When Cu2ClBr (Amm2) is calculated with GFN1-xTB (tight binding) (remark: doubtful: it relaxed to a cell whose proportions differ from the given one's by over 8%), the Debye temperature Θ_D from the average sound velocity is 168.4 K.

We ran PET-OMat-S (machine-learned potential) on orthorhombic TiWO5 (Pmn2_1) and found that its Debye temperature Θ_D from the average sound velocity is 464.9 K.

We ran MACE-MPA-0 (machine-learned potential) on orthorhombic ordered Ga0.4Al0.6P0.8As0.2 (Imm2) and found that its Debye temperature Θ_D from the average sound velocity is 431.5 K.

When tetragonal CsGaF4 (I-4m2) is calculated with DFT (PBE), the Debye temperature Θ_D from the average sound velocity is 130.2 K.

We ran DFT (PBE) on tetragonal Al3PAs2 (I-4m2) (at the lattice parameters of Ga3PAs2) and found that its Debye temperature Θ_D from the average sound velocity is 424.1 K.

When Ir2P (Fm-3m) is calculated with DFT (PBEsol), the Debye temperature Θ_D from the average sound velocity is 350.9 K.

We ran optB88-vdW on bcc iron (Im-3m) and found that its Debye temperature Θ_D from the average sound velocity is 483.6 K. When it is measured, the Debye temperature is 470 K (α (bcc), ferromagnetic).

When orthorhombic ordered Si0.5Sn0.5 (Imm2) is calculated with PET-OMAD-S (machine-learned potential), the Debye temperature Θ_D from the average sound velocity is 255.9 K.

When ZrHfN2 (P4/mmm) is calculated with r2SCAN meta-GGA, the Debye temperature Θ_D from the average sound velocity is 574.1 K.

When trigonal ordered Ga0.5Al0.5Sb (P3m1) is calculated with DFT (PBEsol), the Debye temperature Θ_D from the average sound velocity is 264.2 K.

When monoclinic HgSb4 (P2_1/c) is calculated with DFT (PBE), the Debye temperature Θ_D from the average sound velocity is 117.2 K.

When cubic cobalt (Fm-3m) is calculated with DFT (PBE), the Debye temperature Θ_D from the average sound velocity is 503.7 K. Experiment gives it a Debye temperature of 410 K (cubic).

We ran MACE-MPA-0 (machine-learned potential) on orthorhombic GaAlBSb3 (C222_1) and found that its Debye temperature Θ_D from the average sound velocity is 250.4 K.

We ran DFT (PBEsol) on cubic HfCoSi (F-43m) (at the lattice parameters of VCoSi) and found that its Debye temperature Θ_D from the average sound velocity is 350.7 K.

When trigonal Mg3Zn3TeS2Se3 (P31m) is calculated with DFT (PBE), the Debye temperature Θ_D from the average sound velocity is 258.9 K.

We ran DFT (PBEsol) on Zn4STe3 (Pmm2) and found that its Debye temperature Θ_D from the average sound velocity is 244.6 K.